Computed values

Calculations on Fe3GaN4 (P-43m) with MACE-MPA-0 (machine-learned potential) yield a volume of 10 A^3/atom. With OFR2, we obtain for the point defect Co_Ag in AgC4N3 (Cm) (1 out of 4) a calculated largest spacing between adjacent energy levels near the Fermi level of 1.497 eV and a calculated energy gap between occupied and unoccupied states of 1.497 eV.